Relaxed structures from a DFT study of interstitial O near the interface of amorphous Al2O3 on amorphous InGa3Zn2O8

They can include metastable forms and reference structures, such as a clean host or a free molecule. Learned potentials proposed many of the starting structures, and made any amorphous part.

A periodic cell (Al52Ga30In10O159Zn20, charge -1, net moment 1 μB), relaxed in r2SCAN:
271
Lattice="11 0 0 0 11 0 0 0 25.3497" pbc="T T T"
Ga 8.37 3.892 0.239
O 7.874 9.368 0.224
O 0.288 9.898 0.278
In 2.513 3.885 0.439
Zn 7.588 0.333 0.716
Zn 3.62 0.659 0.68
O 5.624 7.176 0.748
Ga 9.588 9.075 0.93
Ga 5.541 5.221 0.97
Ga 3.421 7.323 1.011
O 5.786 3.174 1.214
O 8.947 5.448 1.167
O 3.682 5.454 1.153
O 1.504 7.715 1.201
In 10.978 6.174 1.26
O 8.973 2.8 1.622
O 2.994 2.27 1.675
Zn 10.916 2.853 1.7
O 3.283 10.08 1.711
O 0.35 0.971 1.773
Zn 1.427 9.708 1.91
O 8.98 10.543 2.133
O 6.267 0.327 2.155
O 0.788 4.441 2.322
O 9.853 7.777 2.322
Ga 6.021 2.063 2.623
O 5.988 5.479 2.812
Zn 8.291 6.356 2.793
O 3.911 7.794 2.779
O 7.252 7.963 3.11
Ga 10.27 0.364 3.18
Zn 8.696 3.593 3.324
Ga 5.606 7.263 3.328
Ga 3.818 9.825 3.442
Ga 2.807 1.978 3.454
In 7.27 9.986 3.455
O 0.358 9.809 3.6
O 4.632 2.484 3.876
Zn 4.762 4.522 3.912
O 0.925 6.689 3.871
O 7.257 2.385 3.956
Ga 10.689 8.051 3.96
O 2.816 0.304 4.108
Ga 1.257 4.777 4.084
O 9.969 1.846 4.295
O 8.688 5.181 4.324
Zn 2.774 7.111 4.335
O 5.398 9.742 4.361
O 1.744 2.918 4.572
O 3.093 5.186 4.659
O 8.647 10.646 4.912
O 2.935 8.893 5.029
O 5.138 7.202 5.153
Zn 1.58 10.322 5.155
Ga 8.261 1.467 5.256
Ga 5.455 2.375 5.595
O 5.868 4.197 5.623
O 9.96 7.941 5.608
O 0.487 4.651 5.817
Zn 10.646 2.875 5.905
Ga 4.627 8.848 5.964
O 6.621 1.08 6.171
In 7.762 4.933 6.233
Zn 4.749 5.819 6.369
O 8.712 2.814 6.532
In 2.395 3.787 6.548
Zn 10.693 6.282 6.564
O 0.441 10.241 6.649
In 9.052 9.518 6.681
O 4.013 2.394 6.753
O 4.498 10.439 6.963
O 7.01 9.104 7.144
O 0.908 2.396 7.444
O 1.298 7.013 7.409
O 9.155 5.69 7.494
Ga 6.261 10.75 7.532
O 6.258 5.98 7.621
O 3.591 5.064 7.703
Ga 0.78 8.688 7.734
Zn 1.381 0.489 7.826
O 4.148 8.029 7.761
O 8.745 0.172 8.113
O 10.043 8.747 8.432
Ga 4.409 1.89 8.48
In 7.961 2.166 8.528
Ga 3.774 9.781 8.626
Zn 2.839 6.671 8.654
In 6.113 7.79 8.737
O 6.081 1.17 8.762
O 1.933 9.563 8.812
O 3.106 0.711 8.89
Ga 5.393 4.809 8.917
O 7.08 3.988 9.066
Ga 0.341 2.701 9.23
Zn 8.759 5.047 9.25
O 9.606 3.166 9.523
O 5.485 9.74 9.466
O 4.432 3.31 9.637
O 0.203 0.825 9.67
O 1.574 3.976 9.753
Ga 9.532 10.918 9.809
O 4.769 6.287 9.916
Ga 9.404 7.892 9.911
O 7.67 7.361 10.019
Zn 1.931 0.115 10.423
O 9.938 6.212 10.403
O 2.008 6.915 10.533
O 8.167 0.957 10.619
Zn 6.195 0.069 10.784
Ga 3.027 3.344 10.81
O 9.768 9.447 10.971
In 0.681 5.398 11.117
O 2.958 9.747 11.218
O 2.288 1.8 11.424
In 9.14 2.526 11.695
Zn 7.841 6.22 11.696
Ga 4.394 6.277 11.728
Ga 2.137 8.259 11.808
O 5.177 1.18 12.041
O 10.942 3.563 11.953
O 3.484 4.632 12.054
O 8.225 4.404 12.154
O 6.046 6.571 12.444
O 5.65 9.554 12.462
Zn 3.955 10.713 12.611
O 10.38 1.061 12.844
Ga 9.791 9.109 12.833
Ga 1.177 1.488 12.86
O 3.464 7.457 12.891
O 8.387 7.885 12.922
O 0.595 8.323 12.94
O 0.67 5.639 13.251
Ga 6.566 8.175 13.276
O 2.127 0.026 13.483
Ga 6.26 1.656 13.45
O 8.134 2.141 13.691
O 6.046 3.545 13.706
Al 0.081 4.051 13.659
Zn 4.225 4.08 13.734
Al 7.828 4.046 13.844
O 6.893 10.743 13.79
O 1.313 2.853 14.06
Al 0.737 7.062 14.223
O 9.745 10.033 14.42
Ga 9.482 0.961 14.595
O 9.597 4.093 14.609
Al 3.769 7.512 14.718
O 7.527 5.592 14.794
O 4.254 5.735 14.959
O 5.812 7.692 14.986
O 3.43 9.303 15.052
Al 2.078 10.498 15.138
O 2.133 6.826 15.225
O 5.559 1.457 15.286
O 10.377 7.303 15.278
Al 6.584 0.036 15.492
O 3.326 3.474 15.505
Al 5.914 5.846 15.588
Al 8.82 6.51 15.686
Al 1.509 2.551 15.84
O 10.601 1.942 15.911
Al 2.609 5.167 15.853
Al 10.011 9.02 15.91
O 2.343 0.989 16.034
O 0.742 9.683 16.027
O 8.224 0.382 16.051
O 0.912 4.319 16.122
O 8.352 8.238 16.082
Al 4.83 2.789 16.215
Al 9.92 3.623 16.386
O 5.854 4.216 16.512
O 5.81 9.829 16.458
Al 6.681 8.265 16.689
Al 4.147 9.373 16.688
O 9.079 5.239 16.932
O 8.184 2.931 16.959
O 4.179 7.677 17.015
O 6.767 6.45 17.138
Al 7.403 4.485 17.339
Al 8.12 1.296 17.554
O 2.745 5.359 17.604
O 3.007 10.23 17.61
O 4.385 2.041 17.716
O 1.659 2.567 17.809
Al 1.24 9.657 17.762
Al 2.793 1.061 17.92
Al 3.006 7.022 18.148
O 10.32 9.159 18.124
O 10.42 3.506 18.219
Al 1.286 4.393 18.208
O 1.535 7.995 18.224
O 6.641 0.667 18.315
O 6.964 8.609 18.428
O 1.026 0.234 18.595
O 9.49 0.879 18.576
Al 0.059 1.852 18.563
O 0.232 5.786 18.564
Al 9.581 5.109 18.942
Al 7.363 6.903 18.903
Al 10.875 7.482 18.947
O 7.614 4.842 19.065
O 9.107 6.921 19.091
Al 5.24 1.608 19.227
Al 6.5 10.116 19.371
Al 9.578 10.273 19.364
O 3.517 0.946 19.683
O 4.862 9.389 19.683
O 3.577 6.851 19.793
O 1.97 4.292 20.03
O 6.085 2.964 20.129
O 6.084 6.499 20.079
O 8.073 10.088 20.236
O 0.594 1.912 20.279
Al 1.105 0.168 20.49
Al 6.268 4.755 20.505
O 5.857 0.517 20.626
O 2.221 9.754 20.596
O 9.89 4.739 20.669
O 0.308 7.525 20.672
Al 5.024 7.863 20.663
Al 3.889 10.491 20.689
Al 3.039 5.516 20.788
O 10.558 10.338 20.793
Al 1.421 3.084 21.223
O 4.474 4.638 21.375
Al 6.68 1.88 21.482
Al 0.153 5.856 21.522
Al 1.846 8.164 21.538
O 6.357 8.593 21.671
O 1.912 6.261 21.926
O 3.702 8.223 21.909
Al 7.72 9.584 21.904
O 8.361 2.366 21.984
O 7.294 4.908 22.029
Al 8.989 4.25 22.149
O 2.791 2.482 22.246
O 1.133 0.4 22.291
O 0.507 3.995 22.397
O 4.033 10.957 22.488
Al 10.743 10.185 22.605
Al 4.229 3.437 22.663
O 9.208 9.065 22.73
O 5.726 2.505 22.847
O 9.884 6.054 22.761
O 7.216 0.099 22.879
O 0.925 8.828 23.047
Al 2.597 0.857 23.052
Al 8.54 1.361 23.465
Al 6.667 5.767 23.457
O 5.091 6.386 23.454
Al 4.301 7.907 23.507
Al 5.486 10.797 23.536
Al 9.333 7.481 23.556
O 10.047 0.487 23.882
O 9.334 3.798 23.953
Al 0.101 3.978 24.076
O 7.669 7.108 24.062
O 5.456 9.145 24.184
O 4.105 3.5 24.428
O 2.171 0.578 24.706
O 2.962 8.002 24.651
Al 5.767 2.612 24.769
O 6.697 4.571 24.836
Al 1.136 8.383 24.791
O 5.181 0.88 24.892
O 7.6 1.927 24.87
O 0.979 5.174 25.007
O 10.349 7.7 24.996
O 0.56 2.603 25.096
Al 6.659 8.189 25.088
Al 0.458 0.755 25.24

A periodic cell (Al52Ga30In10O159Zn20), relaxed in r2SCAN:
271
Lattice="11 0 0 0 11 0 0 0 25.3497" pbc="T T T"
Ga 8.354 3.9 0.235
O 7.86 9.378 0.236
O 0.28 9.916 0.295
In 2.512 3.899 0.422
Zn 7.546 0.327 0.702
Zn 3.6 0.666 0.659
O 5.613 7.199 0.762
Ga 9.582 9.095 0.932
Ga 5.535 5.233 0.96
Ga 3.425 7.341 1.004
O 5.785 3.183 1.207
O 3.678 5.468 1.153
O 8.944 5.457 1.16
In 10.974 6.191 1.236
O 1.506 7.729 1.201
O 8.967 2.811 1.616
O 2.99 2.282 1.658
Zn 10.912 2.874 1.686
O 3.293 10.099 1.719
O 0.363 0.996 1.767
Zn 1.442 9.707 1.904
O 8.978 10.555 2.143
O 6.259 0.333 2.172
O 0.777 4.464 2.314
O 9.857 7.792 2.325
Ga 6.021 2.076 2.613
O 5.995 5.488 2.801
Zn 8.3 6.39 2.769
O 3.916 7.815 2.783
O 7.255 7.978 3.129
Ga 10.288 0.38 3.153
Zn 8.67 3.645 3.284
Ga 5.611 7.269 3.312
Ga 2.805 1.994 3.434
Ga 3.849 9.847 3.442
In 7.28 9.999 3.462
O 0.372 9.829 3.597
O 4.63 2.516 3.858
Zn 4.76 4.55 3.897
O 0.948 6.711 3.875
Ga 10.709 8.066 3.949
O 7.258 2.414 3.951
O 2.858 0.33 4.117
Ga 1.256 4.803 4.064
O 9.987 1.841 4.289
O 8.704 5.213 4.303
Zn 2.793 7.125 4.333
O 5.412 9.767 4.399
O 1.74 2.932 4.557
O 3.097 5.192 4.673
O 8.636 10.656 4.944
O 2.948 8.904 5.042
O 5.142 7.204 5.149
Zn 1.602 10.337 5.12
Ga 8.292 1.494 5.224
Ga 5.466 2.413 5.559
O 5.878 4.225 5.616
O 10.033 7.982 5.623
O 0.509 4.679 5.809
Zn 10.682 2.9 5.854
Ga 4.623 8.841 5.97
O 6.64 1.13 6.147
In 7.785 4.965 6.197
Zn 4.784 5.838 6.394
O 8.741 2.838 6.513
In 2.432 3.839 6.504
Zn 10.743 6.312 6.571
O 4.016 2.392 6.725
In 9.091 9.527 6.689
O 0.565 10.274 6.687
O 4.524 10.422 7.012
O 7.051 9.119 7.192
O 0.944 2.443 7.423
O 1.354 7.012 7.442
Ga 6.305 10.781 7.417
O 9.179 5.721 7.457
O 6.302 5.962 7.631
Zn 1.495 0.576 7.732
O 3.635 5.05 7.735
Ga 0.867 8.709 7.733
O 4.21 8.011 7.777
O 8.788 0.19 8.097
Ga 4.4 1.875 8.442
O 10.12 8.767 8.408
In 7.996 2.186 8.481
O 6.081 1.138 8.72
Zn 2.88 6.667 8.693
Ga 3.845 9.742 8.683
In 6.164 7.781 8.755
O 3.097 0.697 8.892
Ga 5.42 4.782 8.923
O 2.019 9.443 8.921
O 7.109 3.971 9.115
Ga 0.358 2.705 9.188
Zn 8.781 5.104 9.211
O 9.645 3.215 9.51
O 5.479 9.667 9.638
O 0.206 0.839 9.668
O 4.457 3.252 9.655
O 1.587 3.913 9.838
Ga 9.535 10.93 9.816
O 4.859 6.26 9.933
O 7.801 7.252 9.914
Ga 9.53 7.843 9.859
O 10.126 6.186 10.325
Zn 1.84 10.981 10.339
O 8.16 1.036 10.533
Zn 6.247 0.226 10.604
O 2.215 6.838 10.681
Ga 3.049 3.268 10.833
O 9.785 9.413 10.935
In 0.756 5.332 11.231
O 2.971 9.794 11.314
O 2.337 1.703 11.517
In 9.136 2.644 11.609
Zn 7.774 6.234 11.605
Ga 4.32 6.328 11.704
Ga 2.208 8.275 11.899
O 5.171 1.088 12.011
O 3.482 4.615 12.041
O 0 3.447 12.128
O 8.246 4.489 12.155
O 6.022 6.771 12.366
Zn 3.539 0.229 12.502
O 10.158 0.915 12.636
Ga 0.919 1.498 12.787
Ga 9.866 8.98 12.768
O 8.487 7.745 12.879
O 0.619 8.239 12.947
O 3.506 7.471 12.987
O 7.329 10.809 13.102
Ga 6.159 1.872 13.319
O 0.647 5.584 13.314
O 1.86 0.001 13.484
O 8.002 2.2 13.513
Ga 6.787 7.942 13.557
O 5.995 3.686 13.679
Al 7.851 4.099 13.841
Zn 4.129 4.16 13.764
Al 0.148 4.014 13.94
O 6.548 9.861 13.918
Ga 8.94 0.567 14.066
O 1.209 2.62 14.15
Al 0.714 7.015 14.278
O 9.707 9.873 14.37
O 9.525 3.947 14.676
O 7.514 5.652 14.776
Al 3.743 7.508 14.82
O 4.224 5.718 15.029
O 5.487 1.367 15.053
O 5.783 7.618 15.097
O 3.394 9.319 15.097
Al 2.02 10.502 15.14
O 2.11 6.827 15.27
O 10.353 7.258 15.336
Al 6.394 10.905 15.429
O 3.318 3.443 15.474
Al 5.891 5.773 15.654
O 8.046 0.379 15.815
O 0.875 4.345 15.815
Al 8.799 6.484 15.77
Al 1.492 2.501 15.918
Al 2.551 5.141 15.868
Al 10.003 8.977 15.947
O 0.709 9.665 16.033
O 2.386 0.956 16.063
Al 4.813 2.715 16.138
O 8.298 8.214 16.094
O 10.76 1.97 16.4
Al 9.88 3.557 16.474
O 5.885 4.117 16.477
O 5.74 9.778 16.536
Al 6.631 8.209 16.759
Al 4.073 9.343 16.753
O 8.178 2.868 17.009
O 9.038 5.187 16.963
O 4.106 7.634 17.015
O 6.735 6.38 17.185
Al 8.104 1.187 17.431
Al 7.386 4.405 17.41
O 4.456 1.94 17.634
O 2.66 5.319 17.615
O 2.977 10.206 17.687
O 1.775 2.655 17.82
Al 1.217 9.656 17.77
Al 2.807 1.056 17.93
O 10.282 9.134 18.103
Al 2.939 6.981 18.171
O 1.503 7.997 18.246
O 6.653 0.594 18.267
Al 0.023 1.826 18.33
O 10.455 3.572 18.291
Al 1.302 4.361 18.417
O 1.01 0.25 18.549
O 9.442 0.8 18.487
O 6.937 8.549 18.47
O 0.25 5.795 18.621
Al 9.594 5.104 18.984
Al 7.35 6.848 18.954
Al 10.858 7.484 18.975
O 7.603 4.824 19.114
O 9.097 6.904 19.089
Al 5.272 1.575 19.192
Al 9.544 10.258 19.349
Al 6.486 10.086 19.381
O 3.546 0.966 19.662
O 4.835 9.378 19.675
O 3.55 6.822 19.801
O 6.065 2.948 20.119
O 1.977 4.295 20.126
O 6.054 6.475 20.112
O 0.567 1.939 20.167
O 8.058 10.049 20.236
Al 1.049 0.214 20.442
Al 6.237 4.733 20.544
O 5.88 0.5 20.595
O 2.18 9.794 20.593
O 9.872 4.769 20.71
O 0.278 7.543 20.702
Al 5.002 7.86 20.663
Al 3.856 10.493 20.665
O 10.531 10.346 20.77
Al 3.033 5.532 20.87
Al 1.367 3.031 21.235
O 4.47 4.633 21.413
Al 6.678 1.86 21.472
Al 1.814 8.197 21.547
Al 0.137 5.867 21.563
O 6.331 8.595 21.67
O 3.674 8.236 21.897
Al 7.701 9.578 21.908
O 8.35 2.369 21.982
O 1.887 6.292 21.97
O 7.278 4.902 22.05
O 2.771 2.468 22.244
Al 8.969 4.237 22.165
O 1.081 0.467 22.252
O 0.483 3.977 22.404
O 4.017 10.96 22.465
Al 10.72 10.213 22.586
Al 4.214 3.401 22.66
O 9.196 9.075 22.731
O 5.714 2.474 22.838
O 9.884 6.056 22.812
O 7.205 0.107 22.867
Al 2.566 0.842 23.026
O 0.918 8.884 23.052
Al 8.53 1.373 23.468
Al 6.649 5.787 23.459
O 5.077 6.417 23.465
Al 4.285 7.938 23.497
Al 5.47 10.816 23.519
Al 9.32 7.496 23.568
O 10.034 0.495 23.886
O 9.319 3.78 23.961
Al 0.086 3.981 24.08
O 7.653 7.128 24.065
O 5.444 9.167 24.178
O 4.104 3.497 24.423
O 2.954 8.033 24.65
O 2.154 0.558 24.683
Al 5.758 2.609 24.766
O 6.686 4.591 24.837
Al 1.13 8.415 24.79
O 5.176 0.879 24.895
O 7.583 1.931 24.872
O 0.974 5.18 25
O 10.344 7.726 25.002
O 0.562 2.61 25.095
Al 6.64 8.208 25.085
Al 0.45 0.765 25.234

A periodic cell (Al52Ga30In10O159Zn20), relaxed in r2SCAN:
271
Lattice="11 0 0 0 11 0 0 0 25.3497" pbc="T T T"
Ga 8.348 3.911 0.222
O 7.861 9.378 0.211
O 0.271 9.904 0.277
In 2.496 3.904 0.437
Zn 7.565 0.326 0.708
Zn 3.578 0.682 0.677
O 5.587 7.204 0.698
Ga 5.528 5.241 0.946
Ga 9.579 9.089 0.921
Ga 3.436 7.352 0.986
O 3.673 5.476 1.139
O 8.946 5.472 1.132
O 5.78 3.195 1.197
In 10.984 6.192 1.247
O 1.512 7.73 1.179
O 8.967 2.828 1.599
O 2.979 2.291 1.673
Zn 10.915 2.856 1.708
O 3.29 10.093 1.708
O 0.35 0.976 1.765
Zn 1.436 9.714 1.894
O 8.987 10.554 2.123
O 6.28 0.352 2.177
O 0.785 4.456 2.314
O 9.872 7.8 2.321
Ga 6.049 2.098 2.604
Zn 8.301 6.418 2.739
O 6.014 5.521 2.773
O 3.933 7.82 2.765
O 7.259 8.011 3.062
Ga 10.286 0.363 3.176
Zn 8.695 3.696 3.258
Ga 5.627 7.298 3.314
Ga 3.858 9.856 3.428
Ga 2.837 2.014 3.459
In 7.304 10.02 3.471
O 0.396 9.831 3.604
O 4.663 2.548 3.849
O 0.966 6.72 3.836
O 7.293 2.463 3.922
Zn 4.794 4.582 3.89
Ga 10.726 8.07 3.952
O 2.88 0.339 4.114
Ga 1.28 4.816 4.061
O 10.037 1.884 4.26
O 8.742 5.265 4.273
Zn 2.807 7.135 4.309
O 5.431 9.753 4.368
O 1.767 2.953 4.574
O 3.125 5.215 4.646
O 8.726 10.694 4.89
O 2.972 8.908 5.027
O 5.188 7.219 5.146
Zn 1.632 10.345 5.136
Ga 8.347 1.54 5.184
Ga 5.537 2.459 5.535
O 5.947 4.273 5.592
O 10.072 8.009 5.633
O 0.551 4.729 5.811
Zn 10.745 2.928 5.855
Ga 4.642 8.851 5.953
O 6.69 1.127 6.056
In 7.856 5.023 6.184
Zn 4.845 5.85 6.393
O 8.782 2.896 6.463
In 2.474 3.877 6.513
Zn 10.811 6.361 6.611
O 4.093 2.453 6.7
In 9.206 9.603 6.687
O 0.628 10.288 6.722
O 4.588 10.449 6.961
O 7.168 9.182 7.193
O 1.004 2.499 7.43
Ga 6.363 10.818 7.363
O 9.232 5.771 7.462
O 1.396 7.07 7.512
O 6.364 6.013 7.625
O 3.676 5.1 7.718
Zn 1.502 0.617 7.808
O 4.269 8.061 7.768
Ga 0.931 8.764 7.839
O 8.94 0.294 8.039
Ga 4.49 1.945 8.411
In 8.114 2.262 8.444
O 10.173 8.872 8.48
O 6.188 1.214 8.638
Zn 2.968 6.707 8.701
In 6.239 7.841 8.741
Ga 3.918 9.803 8.651
O 3.214 0.739 8.846
Ga 5.533 4.849 8.944
O 2.105 9.514 8.996
O 7.204 4.026 9.121
Ga 0.442 2.776 9.221
Zn 8.831 5.216 9.244
O 9.723 3.296 9.473
O 0.366 0.891 9.631
O 4.567 3.32 9.625
O 5.574 9.748 9.576
O 1.673 4.019 9.808
Ga 9.688 10.984 9.753
O 4.904 6.319 9.925
O 7.837 7.259 9.933
Ga 9.536 7.944 9.931
O 10.182 6.296 10.348
Zn 2.117 0.121 10.426
Zn 6.38 0.327 10.492
O 8.292 1.102 10.479
O 2.304 6.921 10.718
Ga 3.152 3.401 10.784
O 9.718 9.517 10.957
In 0.815 5.425 11.207
O 2.551 1.816 11.44
O 3.155 9.806 11.379
In 9.106 2.753 11.57
Ga 4.333 6.444 11.703
Zn 7.79 6.406 11.747
Ga 2.235 8.358 11.94
O 5.433 1.026 12.011
O 10.933 3.611 12.008
O 3.537 4.715 12.027
O 8.164 4.56 12.145
O 6.008 6.975 12.369
O 0.066 0.253 12.522
Ga 9.912 9.275 12.836
Zn 4.298 10.585 12.788
O 9.909 1.088 12.861
Ga 1.578 1.326 12.895
O 8.444 8.02 12.951
O 0.635 8.341 12.983
O 3.498 7.527 13.059
O 0.757 5.602 13.326
Ga 6.155 1.947 13.379
Ga 6.674 8.247 13.546
O 2.558 0.005 13.658
O 7.986 2.207 13.652
O 5.96 3.746 13.665
Al 0.111 4.012 13.763
Al 7.816 4.129 13.829
Zn 4.101 4.21 13.758
O 6.117 10.018 13.777
O 1.201 2.632 14.044
Al 0.737 7.058 14.264
O 9.662 10.056 14.513
O 9.53 4.059 14.589
Ga 9.33 0.967 14.702
O 7.492 5.632 14.802
Al 3.758 7.494 14.887
O 5.429 1.409 15.084
O 4.2 5.714 15.06
O 5.798 7.612 15.138
O 2.089 6.823 15.327
O 10.347 7.275 15.293
O 3.477 9.232 15.268
Al 2.181 10.438 15.269
Al 6.304 10.868 15.335
O 3.252 3.439 15.461
Al 5.878 5.798 15.657
Al 8.797 6.49 15.723
Al 1.43 2.502 15.835
O 7.917 0.397 15.892
O 0.806 4.265 15.865
Al 2.497 5.125 15.863
Al 10.001 8.98 15.94
O 10.488 1.901 15.951
O 0.742 9.636 16.023
O 2.271 0.978 16.099
O 8.317 8.208 16.121
Al 4.754 2.732 16.162
Al 9.839 3.6 16.382
O 5.822 4.133 16.496
O 5.77 9.79 16.594
Al 6.661 8.213 16.772
O 9.029 5.196 16.943
Al 4.138 9.282 16.942
O 8.123 2.884 16.963
O 4.14 7.568 17.135
O 6.74 6.366 17.209
Al 7.35 4.432 17.38
Al 7.974 1.222 17.483
O 2.618 5.261 17.615
O 2.915 10.217 17.647
O 4.35 1.97 17.666
O 1.586 2.583 17.793
Al 1.176 9.62 17.779
Al 2.721 1.051 17.934
O 10.267 9.12 18.101
O 10.37 3.488 18.213
Al 2.898 6.921 18.18
O 1.472 7.956 18.249
O 6.571 0.622 18.359
Al 1.246 4.328 18.378
O 9.404 0.816 18.451
Al 10.96 1.812 18.523
O 6.937 8.534 18.506
O 0.941 0.221 18.58
O 0.194 5.739 18.595
Al 9.536 5.064 18.969
Al 7.323 6.827 18.965
Al 10.823 7.44 18.972
O 7.583 4.777 19.106
O 9.07 6.87 19.115
Al 5.184 1.56 19.216
Al 9.53 10.263 19.332
Al 6.438 10.046 19.435
O 4.744 9.354 19.571
O 3.44 0.951 19.677
O 3.504 6.778 19.81
O 6.03 2.895 20.143
O 1.94 4.25 20.099
O 6.014 6.431 20.102
O 0.518 1.908 20.244
O 8.045 10.146 20.231
Al 1.053 0.163 20.469
Al 6.206 4.687 20.537
O 5.736 0.442 20.635
Al 4.951 7.832 20.596
O 2.166 9.752 20.587
O 9.866 4.703 20.69
O 0.266 7.492 20.691
Al 3.849 10.476 20.674
O 10.514 10.322 20.765
Al 3.003 5.484 20.868
Al 1.359 3.02 21.26
O 4.436 4.583 21.402
Al 6.638 1.787 21.491
Al 1.799 8.161 21.537
O 6.315 8.662 21.489
Al 0.12 5.826 21.562
O 3.67 8.231 21.867
Al 7.688 9.598 21.881
O 8.318 2.349 21.961
O 7.254 4.878 22.033
O 1.874 6.26 21.971
Al 8.935 4.205 22.142
O 1.068 0.422 22.267
O 2.747 2.444 22.26
O 0.485 3.982 22.412
O 3.972 10.93 22.491
Al 10.694 10.189 22.588
Al 4.194 3.376 22.673
O 9.165 9.064 22.713
O 7.172 0.127 22.832
O 5.685 2.441 22.85
O 9.847 6.032 22.786
Al 2.541 0.82 23.048
O 0.889 8.847 23.035
Al 6.636 5.776 23.437
O 5.067 6.409 23.389
Al 8.524 1.393 23.467
Al 4.276 7.927 23.468
Al 5.441 10.825 23.519
Al 9.311 7.482 23.551
O 10.011 0.485 23.879
O 9.302 3.74 23.935
O 7.634 7.129 24.022
Al 0.068 3.969 24.085
O 5.468 9.151 24.102
O 4.088 3.489 24.431
O 2.954 8.039 24.625
O 2.134 0.557 24.703
Al 5.741 2.594 24.773
O 6.681 4.598 24.822
Al 1.122 8.403 24.778
O 5.155 0.865 24.909
O 7.563 1.922 24.868
O 0.955 5.173 24.998
O 10.331 7.713 24.986
O 0.543 2.601 25.096
Al 6.642 8.212 25.057
Al 0.428 0.757 25.243
